Computed values

Compound & Symmetry & System & Theory & Remark & Result \\
\hline
AlN & P6$_{3}$mc, #186 & knocked-on aluminum atom, wz, primary knock-on atom with 4 N neighbours, 192 atoms, T = 0 K, launched along [-0.52 1 -0.48 0.13], 41° off a bond, passing 0.4 Å from the Al atom 3.1 Å downrange, one run at E$_{PKA}$ = 61.6 eV & r2SCAN molecular dynamics & - & time of the highest potential energy 69.4 fs; distance of the struck atom from its site (at the highest potential energy) 3.59 Å; closest Al-Al approach in the cell 1.41 Å; closest Al-N approach in the cell 1.33 Å; closest N-N approach in the cell 1.34 Å \\
GaN & P6$_{3}$mc, #186 & knocked-on gallium atom, wurtzite lattice, 4 N nearest neighbours, simulation cell of 192 atoms at 0 K, initial velocity at roughly 3° to [11-20] and 33° to the direction towards a bonded neighbour, along a line passing 0.2 Å from the Ga atom 3.2 Å in front, a single 74 eV recoil event & r2SCAN molecular dynamics & the pseudopotentials are a few % off in the closest collision & time of the highest potential energy 112.0 fs; distance of the struck atom from its site (at the highest potential energy) 2.48 Å; closest Ga-Ga approach in the cell 1.30 Å; closest Ga-N approach in the cell 1.38 Å; closest N-N approach in the cell 1.37 Å \\